{"formula": "aqueous cleavage of the Si-C bond of Si(OH)3-CH2OH (a cluster model of a low-k film, as made or after a plasma) by HF2⁻", "case": "with 3 extra explicit water molecules and 1 M etchant, via an associative route", "xc": "DLPNO-CCSD(T)/CBS//B3LYP-D4 plus ωB97M-V/SMD solvation", "remark": "this method missed its lab check", "ΔGRC relative to isolated reactants (T = 25 °C) [kJ/mol]": 27.6, "relative Gibbs energy of TS1 (Si-F formation, 25 °C, separated reactants taken as zero) [kJ/mol]": 52.3, "relative Gibbs energy of the intermediate adduct (25 °C, separated reactants taken as zero) [kJ/mol]": 22.3, "Gibbs free energy of TS2 (Si–C bond cleavage with H transfer) relative to the separated reactants at 25 °C [kJ/mol]": 135.9, "ΔG of the product complex vs. separated reactants (25 °C) [kJ/mol]": -114.3}
{"formula": "solution-phase oxidation by HO2⁻ of the Ge–Si linkage in Ge(SiH3)2(OH)–SiH3 (a cluster mimicking SiGe, with water as solvent)", "case": "stepwise oxidative pathway, 1 M etchant, 3 added explicit waters", "xc": "LC-ωPBE-D3(BJ)/SMD//B3LYP-D4", "remark": "this method missed its lab check", "ΔGRC relative to isolated reactants (T = 25 °C) [kJ/mol]": 8.3, "relative Gibbs energy of TS1 (Si-O formation, 25 °C, separated reactants taken as zero) [kJ/mol]": 27.6, "Gibbs energy at 25 °C of intermediate 1 (bond not yet cleaved) with respect to the infinitely separated reactants [kJ/mol]": 10.9, "relative free energy of TS2 at 25 °C (Ge-Si cleavage, separated reactants taken as zero) [kJ/mol]": 49.5, "ΔG(separated reactants → intermediate 2) at 25 °C (bond cleavage with no replacement) [kJ/mol]": 19.6, "Gibbs energy of the third transition state relative to the separated reactants (Ge-O forms and O-O breaks, 25 °C) [kJ/mol]": 76.8}
{"formula": "Ge–O bond cleavage in Ge(OH)3-OGe(OH)3 (GeO2 cluster model) by two HF molecules in aqueous solution", "case": "1 M pre-complexed etchant, +3 explicit H2O, associative route", "xc": "ωB97M-V/C-PCM//B3LYP-D4", "remark": "this method missed its lab check", "ΔGRC relative to isolated reactants (T = 25 °C) [kJ/mol]": 34.0, "free energy of activation from the separated reactants to the first transition state at 25 °C (Ge–F bond formation with 2 hydrogen transfers) [kJ/mol]": 49.8, "ΔG(INT1, adduct) at 25 °C relative to separated reactants [kJ/mol]": 17.5, "Gibbs free energy of the second intermediate (adduct) relative to the separated reactants at 25 °C [kJ/mol]": 17.7, "Gibbs free energy of TS3 (Ge-O bond cleavage) relative to the separated reactants at 25 °C [kJ/mol]": 29.9, "ΔG of the product complex vs. separated reactants (25 °C) [kJ/mol]": 8.2}
{"formula": "Hf-O bond-breaking step in the wet etch of HfF3-OSi(OH)3 (cluster model of Hf silicate) by aqueous H2O2 (O-O bond retained)", "case": "3 additional explicit water molecules, 1 M etchant, pathway in which the metal first binds the incoming group", "xc": "PBE0-D3(BJ)/SMD//B3LYP-D4", "remark": "this method missed its lab check; includes the metal's uptake of water; the metal may hold too few waters; forms with a further bridge, which can be much lower, were left out", "ΔGRC relative to isolated reactants (T = 25 °C) [kJ/mol]": -68.8, "relative Gibbs energy of TS1 (Hf-O formation, 25 °C, separated reactants taken as zero) [kJ/mol]": -36.1, "free-energy difference at 25 °C (first intermediate, with the bond intact and a non-water entering group attached to the metal, minus separated reactants) [kJ/mol]": -58.5, "free energy of the second transition state (2 hydrogen transfers) with respect to the isolated reactants at 25 °C [kJ/mol]": -22.1, "free energy of intermediate 2, with the bond unbroken and a new non-aqua ligand on the metal centre, relative to the isolated reactants at 25 °C [kJ/mol]": -47.7, "Gibbs free energy of TS3 (Hf-O bond cleavage) relative to the separated reactants at 25 °C [kJ/mol]": -10.8}
{"formula": "Si–Ge bond cleavage in SiH2(GeH3)-GeH3 (SiGe cluster model) by two HF molecules in aqueous solution", "case": "microsolvated by 3 additional H2O, c(preassociated etchant) = 1 mol/L, direct path without an adduct", "xc": "PBE0-D3(BJ)/SMD//B3LYP-D4", "remark": "this method missed its lab check", "ΔGRC relative to isolated reactants (T = 25 °C) [kJ/mol]": 27.8, "ΔG‡ relative to separated reactants (Si–F forming, Si–Ge breaking, 5 H transfers, 25 °C) [kJ/mol]": 115.2, "ΔG of the product complex vs. separated reactants (25 °C) [kJ/mol]": -9.5}
{"formula": "H3O⁺-promoted hydrolysis of the Si–O bond in the Zr silicate model cluster Si(OH)3-OZr(OH)3 in water", "case": "with 3 extra explicit water molecules and 1 M etchant, via an associative route", "xc": "LC-ωPBE-D3(BJ)/SMD//B3LYP-D4", "remark": "this method missed its lab check; includes the metal's uptake of water; the metal may hold too few waters; forms with a further bridge, which can be much lower, were left out", "ΔGRC relative to isolated reactants (T = 25 °C) [kJ/mol]": -47.8, "relative Gibbs energy of TS1 (Si-O formation, 25 °C, separated reactants taken as zero) [kJ/mol]": 27.0, "ΔG(INT1, adduct) at 25 °C relative to separated reactants [kJ/mol]": 15.6, "Gibbs free energy of the second intermediate (adduct) relative to the separated reactants at 25 °C [kJ/mol]": 1.4, "Gibbs free energy of TS3 (Si-O bond cleavage) relative to the separated reactants at 25 °C [kJ/mol]": 19.7, "ΔG of the product complex vs. separated reactants (25 °C) [kJ/mol]": -29.9}
{"formula": "the aqueous cleavage of the Si-N bond of Si(OSiH3)(NH2)2-NHSiH3 (a cluster model of silicon oxynitride) by HF with H3O⁺", "case": "3 further explicit waters, etchant at 1 mol/L, its parts already together, associative path", "xc": "r²SCAN-D4/SMD//B3LYP-D4", "remark": "this method missed its lab check", "ΔGRC relative to isolated reactants (T = 25 °C) [kJ/mol]": -20.4, "first transition-state free energy with respect to infinitely separated reactants (silicon–fluorine bond formation and hydrogen transfer, 25 °C) [kJ/mol]": -6.8, "ΔG(INT1, adduct) at 25 °C relative to separated reactants [kJ/mol]": -46.2, "Gibbs free energy of the second intermediate (adduct) relative to the separated reactants at 25 °C [kJ/mol]": -88.6, "free energy of the Si–O bond-forming transition state TS3 relative to the isolated reactants at 25 °C [kJ/mol]": -64.9, "relative Gibbs energy of intermediate 3 (adduct, 25 °C, separated reactants = 0) [kJ/mol]": -89.8}
{"formula": "aqueous cleavage of the Si-Si bond of SiF-Si under the dimer of a nine-atom cage cut from Si(100) and capped with H (a cluster model of silicon) by F⁻", "case": "with 3 extra explicit water molecules and 1 M etchant, via an associative route", "xc": "ωB97M-V/SMD//B3LYP-D4", "remark": "this method missed its lab check", "ΔGRC relative to isolated reactants (T = 25 °C) [kJ/mol]": 27.6, "ΔG(INT1, adduct) at 25 °C relative to separated reactants [kJ/mol]": 17.6, "G_rel of intermediate 2 after bond scission and attachment of a new group to the center (25 °C, reference: separated reactants) [kJ/mol]": 49.2, "relative Gibbs energy of IM3 at 25 °C (bond broken, new group bound to the center, separated reactants = 0) [kJ/mol]": 56.8, "free energy of the H-transfer transition state TS4 relative to the isolated reactants at 25 °C [kJ/mol]": 56.8, "ΔG of the product complex vs. separated reactants (25 °C) [kJ/mol]": -90.3}
{"formula": "HF-mediated Si–N bond scission in the SiCN model cluster Si(OH)3-NHCH3 in water", "case": "with 3 extra explicit water molecules and 1 M etchant, via an associative route", "xc": "r²SCAN-D4/SMD//B3LYP-D4", "remark": "this method missed its lab check", "ΔGRC relative to isolated reactants (T = 25 °C) [kJ/mol]": -19.8, "relative Gibbs energy of TS1 (Si-F formation, 25 °C, separated reactants taken as zero) [kJ/mol]": -8.2, "relative Gibbs energy of the intermediate adduct (25 °C, separated reactants taken as zero) [kJ/mol]": -54.3, "relative free energy of TS2 at 25 °C (Si-N cleavage, separated reactants taken as zero) [kJ/mol]": -35.0, "ΔG of the product complex vs. separated reactants (25 °C) [kJ/mol]": -74.8}
{"formula": "aqueous cleavage of the Si-O bond of Si(CH3)3-OSi(OH)3 (a cluster model of a silylated oxide or low-k film) by HF with H3PO4", "case": "microsolvated by 3 additional H2O, c(preassociated etchant) = 1 mol/L, direct path without an adduct", "xc": "PBE0-D3(BJ)/SMD//B3LYP-D4", "remark": "this method missed its lab check", "ΔGRC relative to isolated reactants (T = 25 °C) [kJ/mol]": 9.6, "ΔG‡ relative to separated reactants (Si–F forming, Si–O breaking, 2 H transfers, 25 °C) [kJ/mol]": 94.7, "ΔG of the product complex vs. separated reactants (25 °C) [kJ/mol]": 9.4}
{"formula": "the aqueous cleavage of the Si-O bond of Si(OH)3-OAs(OH)2 (a cluster model of arsenic-doped oxide) by HF2⁻", "case": "3 further explicit waters, etchant at 1 mol/L, associative path", "xc": "ωB97M-V/SMD//B3LYP-D4", "remark": "this method missed its lab check", "ΔGRC relative to isolated reactants (T = 25 °C) [kJ/mol]": 18.3, "first transition-state free energy with respect to infinitely separated reactants (silicon–fluorine bond formation and hydrogen transfer, 25 °C) [kJ/mol]": 52.2, "ΔG(INT1, adduct) at 25 °C relative to separated reactants [kJ/mol]": 30.5, "relative free energy of the second transition structure (H transfer) at 25 °C, with the sum of the isolated reactants set to zero [kJ/mol]": 32.9, "Gibbs free energy of the second intermediate (adduct) relative to the separated reactants at 25 °C [kJ/mol]": 31.9, "Gibbs free energy of TS3 (Si-O bond cleavage) relative to the separated reactants at 25 °C [kJ/mol]": 32.6}
{"formula": "aqueous cleavage of the Ge-O bond of GeH(GeH3)2-OH (a cluster model of germanium) by F⁻", "case": "with 3 extra explicit water molecules and 1 M etchant, via an associative route", "xc": "LC-ωPBE-D3(BJ)/SMD//B3LYP-D4", "remark": "this method missed its lab check", "ΔGRC relative to isolated reactants (T = 25 °C) [kJ/mol]": 28.4, "ΔG(INT1, adduct) at 25 °C relative to separated reactants [kJ/mol]": 52.3, "Gibbs free energy of the second intermediate (adduct) relative to the separated reactants at 25 °C [kJ/mol]": 81.4, "ΔG of the product complex vs. separated reactants (25 °C) [kJ/mol]": 52.4}